Simulation summary

amorphous InGaZnO4 quenched at 3 K/ps, Zn atom (neighbours O at 1.96, 2.09 and 2.18 Å; H at 1.54 Å; nearest metal Ga at 3.07 Å; 1.54 Å from the defect) at interstitial H (charge -1; as H on metal; nearest metals Zn at 1.5 Å, Ga at 2.5 Å, Ga at 2.7 Å, In at 2.9 Å and Ga at 3.0 Å) | LAK on r2SCAN geometries (remark: such values missed their lab check; a learned potential made the glass; usually not the lowest form at this charge; includes a lasting rearrangement of the glass) | quadrupole coupling C_Q of ⁶⁷Zn: -36.5 MHz | field-gradient asymmetry η: 0.68
non-crystalline In-Zn oxide of metal composition In:Zn = 1:2, Zn atom (bonded to 4 O at 1.93 to 2.09 Å), defect-free, quenched sample 1 | r2SCAN with semicore states (remark: such values missed their lab check; a learned potential made the glass) | quadrupole coupling C_Q of ⁶⁷Zn: 23.8 MHz
non-crystalline In-Zn oxide of metal composition In:Zn = 1:3, Zn atom (bonded to 4 O at 1.94 to 2.02 Å) (the 2nd highest in coupling of 3 such), defect-free, quenched sample 4 | r2SCAN with semicore states (remark: such values missed their lab check; a learned potential made the glass) | quadrupole coupling C_Q of ⁶⁷Zn: -17.2 MHz
amorphous InGaZnO_x (In/Ga/Zn molar ratio 10/1/1), Zn atom (bonded to 4 O at 1.93 to 2.01 Å), defect-free, quenched sample 4 | LAK on r2SCAN geometries (remark: such values missed their lab check; a learned potential made the glass) | quadrupole coupling C_Q of ⁶⁷Zn: 26.2 MHz
amorphous InGaZnO_x (In/Ga/Zn molar ratio 3/2/1), Zn atom (bonded to 5 O; 3.65 Å from the defect) at an O vacancy holding one H (charge +1; as H on metal; the missing O was bonded to 3 In and 1 Ga; nearest metals Ga at 2.1 Å, In at 2.2 Å, In at 2.3 Å, In at 2.6 Å and Zn at 3.6 Å) | r²SCAN (remark: such values missed their lab check; a learned potential made the glass) | quadrupole coupling C_Q of ⁶⁷Zn: 24.7 MHz | field-gradient asymmetry η: 0.31
amorphous InGaZnO_x (In/Ga/Zn molar ratio 3/1/2), Zn atom (neighbours O at 1.89, 1.98 and 2.01 Å; H at 1.72 Å; nearest metal Ga at 3.12 Å; 1.72 Å from the defect) at an O vacancy holding two H (charge 0; as two H on metals; the missing O was bonded to 1 In, 1 Ga and 2 Zn; nearest metals Zn at 1.9 Å, Ga at 1.9 Å, Zn at 2.2 Å, In at 2.8 Å and Ga at 3.4 Å) | LAK on r2SCAN geometries (remark: such values missed their lab check; a learned potential made the glass; the sign means little, as η is near 1) | quadrupole coupling C_Q of ⁶⁷Zn: 16.5 MHz | field-gradient asymmetry η: 0.99
amorphous In-Ga-Zn oxide (In:Ga:Zn = 1:3:2), Zn atom (bonded to 5 O; to 4 O without the defect; 2.65 Å from the defect) at interstitial H (charge -1; as a hydroxyl; nearest metals Ga at 2.4 Å, Ga at 2.5 Å, Zn at 2.6 Å, Zn at 2.7 Å and In at 2.8 Å) | LAK on r2SCAN geometries (remark: such values missed their lab check; a learned potential made the glass; metals trap two of the electrons, and in HSE06 such forms are almost never as stable as charge +1) | quadrupole coupling C_Q of ⁶⁷Zn: 17.6 MHz
amorphous InGaZnO_x (In/Ga/Zn molar ratio 1/3/6), Zn atom (bonded to 4 O; 3.19 Å from the defect) at an O vacancy holding one H (charge +1; as H on metal; the missing O was bonded to 1 In and 2 Zn; nearest metals Zn at 1.9 Å, In at 2.1 Å, Zn at 2.4 Å, Zn at 3.0 Å and Zn at 3.0 Å) | r²SCAN (remark: such values missed their lab check; a learned potential made the glass) | quadrupole coupling C_Q of ⁶⁷Zn: -20.8 MHz | field-gradient asymmetry η: 0.79
amorphous Ga-Zn oxide (Ga:Zn = 2:1), Zn atom (bonded to 4 O at 1.90 to 2.03 Å), defect-free, quenched sample 1 | LAK on r2SCAN geometries (remark: such values missed their lab check; a learned potential made the glass) | quadrupole coupling C_Q of ⁶⁷Zn: 32.3 MHz
non-crystalline Ga-Zn oxide of metal composition Ga:Zn = 1:1, Zn atom (with a share of the trapped electrons; neighbours O at 1.99 and 2.01 Å; nearest metal Ga at 2.41 Å; 2.21 Å from the defect) at an O vacancy holding one H (charge -1; as H on metal; the missing O was bonded to 2 Ga and 2 Zn; nearest metals Zn at 1.9 Å, Ga at 2.1 Å, Ga at 2.1 Å, Zn at 2.2 Å and Zn at 3.2 Å) | r²SCAN (remark: such values missed their lab check; a learned potential made the glass; metals trap two of the electrons, and in HSE06 such forms are almost never as stable as charge +1) | quadrupole coupling C_Q of ⁶⁷Zn: 46.0 MHz | field-gradient asymmetry η: 0.46
amorphous InGaZnO_x (In/Ga/Zn molar ratio 2/1/1), Zn atom (bonded to 4 O; 3.01 Å from the defect) at interstitial H (charge +1; as a hydroxyl; nearest metals Zn at 2.6 Å, In at 2.6 Å, In at 2.6 Å, Zn at 3.0 Å and Ga at 3.0 Å) | HSE06 on r2SCAN geometries (remark: such values missed their lab check; a learned potential made the glass) | quadrupole coupling C_Q of ⁶⁷Zn: -25.8 MHz
non-crystalline In-Zn oxide of metal composition In:Zn = 1:1, Zn atom (bonded to 4 O; 3.48 Å from the defect) at an O vacancy holding two H (charge 0; as two H on metals; the missing O was bonded to 3 In and 1 Zn; nearest metals Zn at 1.9 Å, In at 2.1 Å, In at 2.2 Å, In at 2.7 Å and Zn at 3.2 Å) | LAK on r2SCAN geometries (remark: such values missed their lab check; a learned potential made the glass) | quadrupole coupling C_Q of ⁶⁷Zn: 16.7 MHz
non-crystalline In-Zn oxide of metal composition In:Zn = 1:5, Zn atom (bonded to 5 O; 3.91 Å from the defect) at an O vacancy (charge 0; the missing O was bonded to 4 Zn; nearest metals Zn at 1.5 Å, Zn at 1.8 Å, Zn at 2.0 Å, Zn at 2.4 Å and Zn at 3.2 Å) | HSE06 on r2SCAN geometries (remark: such values missed their lab check; a learned potential made the glass) | quadrupole coupling C_Q of ⁶⁷Zn: 15.0 MHz
amorphous InGaZnO_x (In/Ga/Zn molar ratio 1/2/1), Zn atom (bonded to 4 O; 3.50 Å from the defect) at an O vacancy (charge +2; the missing O was bonded to 3 Ga; nearest metals Ga at 2.5 Å, Ga at 2.6 Å, Ga at 2.8 Å, Zn at 3.5 Å and Ga at 3.6 Å) | HSE06 on r2SCAN geometries (remark: such values missed their lab check; a learned potential made the glass; includes a lasting rearrangement of the glass; the sign means little, as η is near 1) | quadrupole coupling C_Q of ⁶⁷Zn: -13.3 MHz
amorphous InGaZnO_x (In/Ga/Zn molar ratio 1/1/4), Zn atom (bonded to 4 O at 1.88 to 2.08 Å) (the highest in coupling of 3 such), defect-free, quenched sample 2 | r²SCAN (remark: such values missed their lab check; a learned potential made the glass) | quadrupole coupling C_Q of ⁶⁷Zn: 22.5 MHz | field-gradient asymmetry η: 0.35
non-crystalline Ga-Zn oxide of metal composition Ga:Zn = 5:1, Zn atom (bonded to 4 O at 1.88 to 2.01 Å), defect-free, quenched sample 1 | HSE06 on r2SCAN geometries (remark: such values missed their lab check; a learned potential made the glass; the sign means little, as η is near 1) | quadrupole coupling C_Q of ⁶⁷Zn: -30.5 MHz
amorphous In-Ga-Zn oxide (In:Ga:Zn = 4:2:3), Zn atom (bonded to 5 O; to 4 O without the defect; 2.48 Å from the defect) at interstitial H (charge +1; as a hydroxyl; nearest metals Zn at 2.5 Å, Zn at 2.5 Å, In at 2.5 Å, Ga at 2.8 Å and Ga at 2.8 Å) | LAK on r2SCAN geometries (remark: such values missed their lab check; a learned potential made the glass) | quadrupole coupling C_Q of ⁶⁷Zn: 30.8 MHz
amorphous InGaZnO_x (In/Ga/Zn molar ratio 5/1/3), Zn atom (bonded to 4 O; to 5 O without the defect; 3.61 Å from the defect) at an O vacancy holding two H (charge 0; as two H on metals; the missing O was bonded to 3 In and 1 Zn; nearest metals In at 2.0 Å, In at 2.5 Å, Zn at 2.5 Å, In at 2.7 Å and In at 2.8 Å) | HSE06 on r2SCAN geometries (remark: such values missed their lab check; a learned potential made the glass; includes a lasting rearrangement of the glass) | quadrupole coupling C_Q of ⁶⁷Zn: 32.6 MHz
amorphous InGaZnO_x (In/Ga/Zn molar ratio 2/3/1), Zn atom (bonded to 4 O; 2.03 Å from the defect) at an O vacancy (charge 0; the missing O was bonded to 1 In, 1 Ga and 1 Zn; nearest metals Ga at 1.4 Å, Zn at 2.0 Å, In at 2.0 Å, In at 3.3 Å and Zn at 3.4 Å) | HSE06 on r2SCAN geometries (remark: such values missed their lab check; a learned potential made the glass; the sign means little, as η is near 1) | quadrupole coupling C_Q of ⁶⁷Zn: -18.5 MHz
amorphous InGaZnO_x (In/Ga/Zn molar ratio 1/1/2), Zn atom (bonded to 4 O; 3.77 Å from the defect) at interstitial H (charge +1; as a hydroxyl; nearest metals Zn at 2.4 Å, Zn at 2.6 Å, Zn at 2.9 Å, In at 2.9 Å and In at 3.4 Å) | HSE06 on r2SCAN geometries (remark: such values missed their lab check; a learned potential made the glass) | quadrupole coupling C_Q of ⁶⁷Zn: 21.4 MHz
amorphous In-Ga-Zn oxide (In:Ga:Zn = 5:1:6), Zn atom (bonded to 5 O; 2.44 Å from the defect) at interstitial H (charge +1; as a hydroxyl; nearest metals Zn at 2.2 Å, Zn at 2.3 Å, Zn at 2.4 Å, In at 2.8 Å and In at 2.9 Å) | r²SCAN (remark: such values missed their lab check; a learned potential made the glass) | quadrupole coupling C_Q of ⁶⁷Zn: 13.4 MHz | field-gradient asymmetry η: 0.77
non-crystalline In-Zn oxide of metal composition In:Zn = 2:1, Zn atom (bonded to 4 O; 2.66 Å from the defect) at interstitial H (charge -1; as a hydroxyl; nearest metals In at 2.6 Å, Zn at 2.7 Å, In at 2.7 Å, In at 2.7 Å and Zn at 2.8 Å) | r²SCAN (remark: such values missed their lab check; a learned potential made the glass; it may ionize in a larger cell; metals trap two of the electrons, and in HSE06 such forms are almost never as stable as charge +1) | quadrupole coupling C_Q of ⁶⁷Zn: 31.6 MHz | field-gradient asymmetry η: 0.67
amorphous In-Ga-Zn oxide (In:Ga:Zn = 2:1:3), Zn atom (bonded to 4 O; 2.81 Å from the defect) at interstitial H (charge -1; as a hydroxyl; nearest metals Zn at 2.4 Å, Zn at 2.6 Å, In at 2.7 Å, In at 2.7 Å and Zn at 2.8 Å) | LAK on r2SCAN geometries (remark: such values missed their lab check; a learned potential made the glass; it may ionize in a larger cell; metals trap two of the electrons, and in HSE06 such forms are almost never as stable as charge +1; includes a lasting rearrangement of the glass; the sign means little, as η is near 1) | quadrupole coupling C_Q of ⁶⁷Zn: -17.5 MHz
amorphous InGaZnO_x (In/Ga/Zn molar ratio 3/1/1), Zn atom (bonded to 4 O; 3.49 Å from the defect) at an O vacancy (charge +2; the missing O was bonded to 1 In and 3 Zn; nearest metals Zn at 2.2 Å, Zn at 2.6 Å, In at 2.7 Å, Zn at 2.7 Å and Zn at 3.3 Å) | LAK on r2SCAN geometries (remark: such values missed their lab check; a learned potential made the glass) | quadrupole coupling C_Q of ⁶⁷Zn: 38.5 MHz